Computed values

Crystal	Case	Functional	Remark	Length of the new Si-O bond in the product [Å]	Length of the new H-O bond in the product [Å]
non-crystalline SiO2 bearing 4.1 surface OH groups per nm²	reaction O-SiMe2Cl* + H2O → O-SiMe2(OH)* + HCl (co-reactant's ligand exchange; following O-H* + SiMe2Cl2 → O-SiMe2Cl* + HCl; the grafted Si is bonded to one O of the surface), cell area 1.45 nm²	r2SCAN+rVV10	one patch of a glass that a learned potential made	1.66	0.98